Computed values

BGa₂O₆Y [C2/c], hole-type charge carriers | r²SCAN + SOC | Seebeck coefficient S at T = 900 K and doping concentration 1e+18 cm⁻³: 836 uV/K | Seebeck coefficient S at T = 900 K and doping concentration 1e+19 cm⁻³: 637 uV/K | Seebeck coefficient S at T = 900 K and doping concentration 1e+20 cm⁻³: 439 uV/K | Seebeck coefficient S at T = 900 K and doping concentration 1e+21 cm⁻³: 246 uV/K
tetragonal yttrium orthoniobate [I4₁/a], conduction-band electrons | HSE06 + SOC | Seebeck coefficient S at T = 900 K and doping concentration 1e+18 cm⁻³: -827 uV/K | Seebeck coefficient S at T = 900 K and doping concentration 1e+19 cm⁻³: -629 uV/K | Seebeck coefficient S at T = 900 K and doping concentration 1e+20 cm⁻³: -430 uV/K | Seebeck coefficient S at T = 900 K and doping concentration 1e+21 cm⁻³: -232 uV/K
BCa₃O₃Sb [P6₃/mmc] | r2SCAN | highest polar longitudinal optical phonon frequency: 1313 cm-1
AgGaMgTe₃ [Cm] | r²SCAN+rVV10 and r²SCAN | elastic stiffness C44: 17.4 GPa | elastic stiffness C55: 16.3 GPa | elastic stiffness C66: 9.2 GPa | elastic stiffness C15: -2.6 GPa | elastic stiffness C25: -4.9 GPa | elastic stiffness C35: 5.5 GPa
perovskite GdO₃Ti | r²SCAN+U | mean coefficient of linear thermal expansion at 1000 K: 10.6 ×10⁻⁶ K⁻¹
SnC2O4 [C2/c], electrons | HSE06 + SOC | Seebeck coefficient S at room temperature and doping concentration 1e+18 cm⁻³: -726 uV/K | Seebeck coefficient S at room temperature and doping concentration 1e+19 cm⁻³: -527 uV/K | Seebeck coefficient S at room temperature and doping concentration 1e+20 cm⁻³: -330 uV/K | Seebeck coefficient S at room temperature and doping concentration 1e+21 cm⁻³: -143 uV/K
BaMgSn [Pnma], at a temperature of 600 K | r2SCAN | grain-interior phonon thermal conductivity parallel to a at 100 nm grain size: 0.92 W/(m·K) | b-axis lattice thermal conductivity of a single 100 nm grain: 1.1 W/(m·K) | c-axis lattice thermal conductivity of a single 100 nm grain: 0.76 W/(m·K)
Na₄O₅Te [P1̄] | r2SCAN | convex hull distance ΔE_hull: 0.0 meV per atom | cohesive energy per atom: 3.78 eV/atom | density: 4.10 g cm⁻³ | E_form (SOC): -1.692 eV/atom
AgCuHgSe₄Si [I4̄] | r²SCAN + SOC (remark: The undoped crystal's own electrons and holes change the coefficient by 10 μV/K or more up to 10¹⁸ per cm³ at 300 K, up to 10¹⁹ at 600 K and up to 10²⁰ at 900 K, and the second set's often at heavier doping and lower temperature too. Those values, of which some even have their sign reversed, hang on the gap, and on giving electrons and holes the same relaxation time. r2SCAN usually makes a gap too narrow. HSE06 gives these bands a gap of 0.80 eV) | intrinsic S at room temperature: -204 uV/K | intrinsic S at 600 K: -110 uV/K | intrinsic S at 900 K: -101 uV/K
Sm2NiMnO6 [P21/c], at 300 K | r²SCAN+U | frequency at 50% cumulative lattice thermal conductivity: 57 cm-1 | frequency at 90% cumulative lattice thermal conductivity: 155 cm-1
GaN₅Sr₆ [P6₃/mcm] | r²SCAN + SOC (remark: The undoped crystal's own electrons and holes change the coefficient by 10 μV/K or more up to 10¹⁹ per cm³ at 600 K and up to 10²⁰ at 900 K, and the second set's often at heavier doping and lower temperature too. Those values, of which some even have their sign reversed, hang on the gap, and on giving electrons and holes the same relaxation time. r2SCAN usually makes a gap too narrow. HSE06 gives these bands a gap of 1.17 eV) | intrinsic a-axis conductivity per unit relaxation time (σ_a/τ) at room temperature: 7.4e-05 ×10¹⁸ per Ω m s | intrinsic a-axis conductivity per unit relaxation time (σ_a/τ) at T = 600 K: 0.037 ×10¹⁸ per Ω m s | intrinsic a-axis conductivity per unit relaxation time (σ_a/τ) at T = 900 K: 0.39 ×10¹⁸ per Ω m s | ratio of c-axis electrical conductivity to relaxation time at room temperature without doping: 8e-05 ×10¹⁸ per Ω m s | ratio of c-axis electrical conductivity to relaxation time at 600 K without doping: 0.041 ×10¹⁸ per Ω m s | ratio of c-axis electrical conductivity to relaxation time at 900 K without doping: 0.46 ×10¹⁸ per Ω m s
La₂S₅Zr [Pnma], at a temperature of 600 K | r2SCAN | frequency ω at which the normalized cumulative κ_L of 100 nm grains reaches 50%: 50 cm-1 | frequency ω at which the normalized cumulative κ_L of 100 nm grains reaches 90%: 146 cm-1
orthorhombic lanthanum gallium oxide [Pnma], conduction-band electrons | HSE06 + SOC | maximum S²σ/τ at room temperature for abs(S) ≥ 100 μV/K: 2.8 ×10¹⁰ W/(m K² s) | maximum S²σ/τ at 900 K for abs(S) ≥ 100 μV/K: 15 ×10¹⁰ W/(m K² s)
Cu₃S₂Se₂Ta [Cmm2] | r2SCAN (remark: without LO-TO splitting) | ω_max(Γ): 411 cm-1
ordered Cd₀.₁₂₅Zn₀.₈₇₅Se [F4̄3m] | r2SCAN | specific heat capacity at room temperature: 0.318 kJ/(kg K)
Rb2PtCl6 [Fm-3m] | r²SCAN+rVV10 and r²SCAN | wavenumber of the most intense infrared band: 329 cm-1 | maximum IR mode intensity: 330 km/mol | total IR intensity: 480 km/mol | highest polar longitudinal optical phonon frequency: 340 cm-1